Calculated properties

layered hexagonal (held flat) Al0.75Sc0.25N with Ga on 8.33% of the cation sites, clamped to the wurtzite phase's (0001) plane at -3% biaxial strain, one quasi-random Al32Sc12Ga4N48 cell
functional: HSE06 on r²SCAN+rVV10 geometries
remark: not checked against measurements
energy relative to the wurtzite film: 548.5 meV per formula unit

SiMe2(NMe2)2 adsorbed on bare W(110), coverage 0.88 per nm², intact
functional: rev-vdW-DF2
remark: the same calculation in r2SCAN+rVV10 missed its lab check; at best metastable, as a reacted form is lower in r2SCAN+rVV10
adsorption energy (negative if bound): -1.63 eV

RhCl(CO)2···NH3 precursor complex on the gas-phase oxidative-addition pathway to RhH(NH2)Cl(CO)2, singlet
functional: ωB97X-D3(BJ)
entropy at 298 K and 1 bar relative to the separated reactants: -148.5 J/(mol K)
total Hirshfeld charge on the first reactant's atoms: -0.23 e

α-quartz silicon(IV) oxide, F–C complex (F_i–C_O), in its lowest form at each charge
functional: DD-r²SCAN
remark: not checked against measurements
relaxation volume (charge -1, Fermi level at the valence band top): 19.9 Å³
relaxation volume (charge -1, Fermi level at the conduction band bottom): -0.8 Å³
slope of the formation energy with tensile biaxial strain in the (001) plane (charge -1, Fermi level at the valence band top): -105 meV/%
slope of the formation energy with tensile strain under uniaxial stress along [100] (charge -1, Fermi level at the valence band top, minimum over orientations): -66 meV/%
slope of the formation energy with tensile strain under uniaxial stress along [100] (charge -1, Fermi level at the valence band top, maximum over orientations): -23 meV/%

the gas-phase ion-pair formation e⁻ + Ge(OH)(hfac) → Ge(OH)⁺ + hfac⁻ + e⁻, hfac: hexafluoroacetylacetonato
functional: B2GP-PLYP-D3(BJ)//ωB97X-D3(BJ)
remark: not checked against measurements
thermochemical threshold energy at 0 K: 7.07 eV

bare Ru(0001), reaction EtSH → SEt* + H* (dissociative adsorption), 1.01 nm² cell
functional: RPBE//r²SCAN+rVV10
remark: not checked against measurements
adsorption energy before reaction (negative if bound): -0.71 eV
reaction energy (from the separated reactants to the product): -1.99 eV

Al(CH3CH(CH2)CH3)2F* → Al(CH3CH(CH2)CH3)F* + CH3CH(CH2)CH3* on the Al/Ni-terminated NiAl(110) surface
functional: r²SCAN+rVV10//rev-vdW-DF2
remark: this method puts whole depositions too far uphill
reaction energy (each species adsorbed separately): 0.09 eV

bare (111)-oriented Cu, band of the bend of CH bonded to two C (mixed with the bend of CH bonded to two C and Cu; the 6th highest in wavenumber of 8 such; one mode per cell) at the reacting site after the step aniline → NHPh* + H* (aniline dissociates at a bond to H), 0.9 nm² cell
functional: rev-vdW-DF2
remark: such values missed their lab check in r2SCAN+rVV10; the product may have lower forms
harmonic wavenumber: 853 cm-1

5.7 HCl/nm² adsorbed on hydroxylated monoclinic HfO2(001) with an initial bridging-OH coverage of 7.6 nm⁻², 1.05 nm² cell
functional: r²SCAN+rVV10
remark: a rebuilt layer, which a real surface needn't reach; from a provisional projection
mean ICOHP of the intact back bonds to Hf before the modification (surface O bonded to 1 H of the added atoms): -6.24 eV
mean ICOHP of the intact back bonds to Hf after the modification (surface O bonded to 1 H of the added atoms): -4.63 eV

amorphous mixed oxide of indium, gallium and zinc in the atomic proportions 2:1:1, O atom (bonded to 3 In and 1 Ga; 3.03 Å from the defect) at interstitial H (charge -1; as H on metal; nearest metals Ga at 1.5 Å, In at 2.3 Å, In at 2.9 Å, In at 3.1 Å and In at 3.3 Å)
functional: DFT (r2SCAN)
remark: such values missed their lab check; a learned potential made the glass; usually not the lowest form at this charge; includes a lasting rearrangement of the glass
quadrupole coupling C_Q of ¹⁷O: 4.07 MHz
field-gradient asymmetry η: 0.34

reaction Ir(CH2CHCH2)(CO)3(g) + Al(C2H5)3(g) → IrAl(s) + 5/6 CH3CHCH2(g) + 13/4 C2H4(g) + 3 CO(g) + H2(g)
functional: rev-vdW-DF2
remark: this method missed its lab check, putting depositions too far uphill
electronic reaction energy: 2.30 eV
reaction free energy with each gas at 1 bar (200 °C): -2.11 eV
reaction free energy with each gas at 1 bar (300 °C): -2.93 eV
reaction free energy with each gas at 1 bar (400 °C): -3.73 eV

amorphous indium gallium zinc oxide (In:Ga:Zn = 1:3:2 in atomic ratio) with interstitial hydrogen, charge +1, as a hydroxyl whose O is bonded to Zn at 2.03 Å, In at 2.22 Å, Ga at 2.27 Å, with the next O 1.85 Å from H
functional: DFT (r2SCAN)
remark: a learned potential made the glass; this method's wavenumbers just missed their lab check
harmonic O-H stretch wavenumber: 3493 cm-1
O-H bond length: 0.975 Å
Bader charge of H: 0.58 e